Calculated properties

| crystal | symmetry | method | Im ε$_{inter}$ at ħω = 0.5 eV | Im ε$_{inter}$ at ħω = 0.75 eV | Im ε$_{inter}$ at ħω = 1 eV | Im ε$_{inter}$ at ħω = 1.25 eV | Im ε$_{inter}$ at ħω = 1.5 eV | Im ε$_{inter}$ at ħω = 2 eV |
|---|---|---|---|---|---|---|---|---|
| Mn2RhGe | F-43m | r²SCAN | 36 | 26 | 18 | 16 | 17 | 14 |